First-principles data

MgHg₂Zn₃Se₆ in #25 was studied in Hartree-Fock, where its median energy of the optical transitions equals 12.79 eV.
Within PBEsol, PuIn₃ in #123 (ε_biax = +1.6% in the (001) plane) (remark: not the ground state) is found to have a strain normal to the (001) plane of -1.486 %.
Within HSE12, MnRhCoSi in #216 (ε_biax = -2% in the (001) plane) is found to have a density of states within about 0.2 eV of the Fermi level of 0.209 states/eV per atom, a spin polarisation near the Fermi level of 56.57 % and a largest spin moment on one atom of 3.845 μB.
Sr₄CuAuAs₂ in #123 was studied in mBJ, where its hole mass (harmonic mean over directions) equals 0.139 m_e.
Within r2SCAN, Cr₈Al in #139 is found to have a density of states within about 0.2 eV of the Fermi level of 0.686 states/eV per atom.
CoNi6Sb in P4/mmm (+0.5% biaxial strain in the (110) plane) was studied in PET-OMat-S (machine-learned potential), where its energy relative to the unstrained cell equals 0.530 meV/atom and its mean in-plane stress, positive in tension equals 1.415 GPa.
TiNb5NiPt in Pmm2 (+0.75% biaxial strain in the (100) plane) was studied in HSE06, where its density of states within about 0.2 eV of the Fermi level equals 0.493 states/eV per atom, its energy relative to the unstrained cell equals 2.332 meV/atom and its mean in-plane stress, positive in tension equals 2.993 GPa.
Within r2SCAN, Ti₅Co₄Ag in #123 (remark: doubtful) is found to have a net magnetic moment of 0.46 μB/atom.
In₇As₄Sb₃ in #146 was studied in PBEsol, where its shear modulus (Hill average) equals 23.25 GPa, its Young's modulus (Hill average) equals 60.29 GPa, its elastic constant C11 equals 85.20 GPa, its elastic constant C12 equals 34.09 GPa, its elastic constant C13 equals 28.88 GPa and its elastic constant C33 equals 90.89 GPa.
Ca₃Ni₂O₅ in #65 was studied in PET-OMat-S (machine-learned potential) (remark: without LO-TO splitting), where its highest zone-center phonon frequency equals 607 cm-1.
Fe₆CoSi in #123 (ε_biax = +1.5% in the (110) plane) was studied in PBEsol, where its lattice constant a equals 3.936 Å, its lattice constant c equals 5.631 Å, its density equals 8.040 g/cm³, its mean distance to the nearest neighbour equals 2.419 Å, its shortest distance from Si to its first shell of neighbours equals 2.421 Å and its longest distance from Si to its first shell of neighbours equals 2.421 Å.
Fr₃NaBrCl₃ in #38 was studied in PBEsol, where its mean electron effective mass equals 0.35 m_e.
Within HISS, CuAuBiSn₂ in #156 is found to have a lowest optical phonon at the zone centre (negative if imaginary) of 47.56 cm⁻¹.
Within PET-OMat-S (machine-learned potential), Ga₄AlBP₆ in #156 is found to have a formation energy of -0.32 eV/atom.
Within r2SCAN, MgCd₂Hg₂Se₅ in #20 is found to have a hole mass (harmonic mean over directions) of 0.197 m_e and an energy relative to the I-4m2 order of 2.239 meV/atom.
Mg2Hf2SbAs in Cmcm (-0.5% biaxial strain in the (001) plane) was studied in HSE06, where its theoretical band gap equals 0.00 eV.